| formula | symmetry | case | method | V/N [Å³/atom] |
|---|---|---|---|---|
| Mo6PtAl | Pm-3 | +1% [001] uniaxial strain | EAM (force field) | 16.3 |